According to GGA-PBEsol, CoPt2NiSi4 (space group Pm) has a Co-site bond length averaged over the 10 nearest neighbours of 2.536 angstrom. According to GGA-PBE, PtPdCo$_{2}$Si$_{4}$ (space group Pm) has a Co-site bond length averaged over the 10 nearest neighbours of 2.531 angstrom. At the GGA-PBEsol level, Co$_{3}$NiGeSi$_{3}$ (space group Pm) shows a Co-site bond length averaged over the 10 nearest neighbours of 2.482 angstrom. At the GGA-PBE level, PtCo$_{3}$SiGe$_{3}$ (space group Pm) shows a Co-site bond length averaged over the 10 nearest neighbours of 2.588 angstrom. At the GGA-PBE level, CoCu3Al8 (space group C2) shows a Co-site bond length averaged over the 10 nearest neighbours of 2.498 angstrom. At the GGA-PBE level, Co2GeSi (space group P21/m) shows a Co-site bond length averaged over the 10 nearest neighbours of 2.551 angstrom. At the GGA-PBEsol level, Co3PdGeSi3 (space group Pm) shows a Co-site bond length averaged over the 10 nearest neighbours of 2.518 angstrom. At the GGA-PBE level, PdCo$_{3}$Si$_{4}$ (space group Pm) shows a Co-site bond length averaged over the 10 nearest neighbours of 2.522 angstrom. At the GGA-PBEsol level, ordered CoNiGe$_{0.5}$Si$_{1.5}$ (space group Pm) shows a Co-site bond length averaged over the 10 nearest neighbours of 2.478 angstrom. At the r²SCAN level, Co4SiGe3 (space group Pm) shows a Co-site bond length averaged over the 10 nearest neighbours of 2.543 angstrom. At the GGA-PBEsol level, PdCoGeSi (space group Pm) shows a Co-site bond length averaged over the 10 nearest neighbours of 2.537 angstrom. At the GGA-PBEsol level, PtCoGeSi (space group P2$_{1}$/m) shows a Co-site bond length averaged over the 10 nearest neighbours of 2.570 angstrom.